Computed values

VSnCdF₆ (space group #163) by r2SCAN+U → E_form -2.56 eV per atom
PdNi₃TiHf₂As₄ (space group #6) by r2SCAN meta-GGA → E_form -0.79 eV per atom
Ag₃CeBr₈ (space group #166) by r2SCAN+rVV10 → E_form -0.94 eV per atom
BaLa5Bi6 (space group C2/m) by r2SCAN+rVV10 → E_form -1.23 eV per atom
InAuS₂ (space group #121) by r2SCAN+rVV10 → E_form -0.45 eV per atom
MgZn2-type Re₂Tb by r2SCAN meta-GGA → E_form -0.23 eV per atom
Tl₈SI₃Cl₃ (space group #166) by r2SCAN+rVV10 → E_form -0.79 eV per atom
Fr4USe4 (space group I-42m) by r2SCAN+rVV10 → E_form -1.35 eV per atom
Cu₇Pd (space group #225) by r2SCAN meta-GGA → E_form -0.04 eV per atom
Ba5Zn2 (space group C2/c) by r2SCAN meta-GGA → E_form -0.09 eV per atom
WLaBa₂O₆ (space group #14) by r2SCAN+U → E_form -3.06 eV per atom
NiCaSi (space group #14) by r2SCAN meta-GGA → E_form -0.60 eV per atom
SrPdAgZn (space group R3m) by r2SCAN meta-GGA → E_form -0.43 eV per atom
GaNi₂Y₆ (space group #71) by r2SCAN meta-GGA → E_form -0.35 eV per atom
K₃OAt (space group #221) by r2SCAN+rVV10 → E_form -1.36 eV per atom
PtNiSc₂As₂ (space group #6) by r2SCAN meta-GGA → E_form -1.15 eV per atom